compound & symmetry & system & functional & remark & result \\
\hline
XeF$_2$ (xenon difluoride) & I4/mmm & at 4 GPa & MACE-MPA-0+D3(BJ) (machine-learned potential) & without LO-TO splitting & ω$_{max}$(Γ) 467 cm-1 \\
Na$_6$FeS$_4$ & P6$_3$mc & - & SOGGA & - & density of states within about 0.4 eV of the Fermi energy 0.303 states/eV per atom; degree of spin polarisation around E$_F$ -99.73 %; maximum site-projected spin moment 3.189 μ_B \\
K2NbRuO6 & Fm-3m & - & r2SCAN-L & - & density of states within about 0.2 eV of the Fermi energy 0.568 states/eV per atom \\
SbSO & I4/mmm & - & r²SCAN & - & D$_{calc}$ 5.415 g/cm^3; mean nearest-neighbour distance 2.196 Å; a 3.817 Å; c 14.30 Å; average distance from the Sb site to its 4 nearest neighbors 2.271 Å \\
GdTlS2 & R-3m & - & r²SCAN & - & total magnetic moment per atom 1.75 μB per atom \\
ZrAgSn & P$\bar{6}$2m & - & r²SCAN & - & E$_{form}$ -0.21 eV per atom \\
CsK5P2 & P3m1 & on the lattice of RbK5P2 & GGA-PBEsol & - & C$_{33}$ 37.91 GPa; C$_{44}$ 5.24 GPa; ν$_{VRH}$ 0.329; v$_L$ (polycrystal) 3.292 km s⁻¹; transverse elastic wave velocity in the polycrystal 1.663 km s⁻¹; Θ$_D$ (elastic) 170.2 K \\
Cd4Te3S & Pm-3m & - & LDA & doubtful: it includes the strain energy of another functional's geometry & E$_{form}$ -0.24 eV per atom \\
NiFe & Pm-3m & - & r²SCAN & - & E$_{form}$ 0.04 eV per atom \\
MnZn4Sn & R3m & on the lattice of MnCu4Sn & PBEsol+DMFT & - & largest long-lived d-shell local moment in the paramagnetic state 2.492 μ_B; largest unscreened (instantaneous) d-shell local moment 2.883 μ_B \\
Ni$_2$CoAl$_3$ & Cmmm & in the unit cell of Ru$_2$CoAl$_3$ & r²SCAN & - & computed band gap 0.00 eV \\
MgNbCu4 & F-43m & - & PET-OMAD-S (machine-learned potential) & - & mean atomic volume 13.4 Å3/atom \\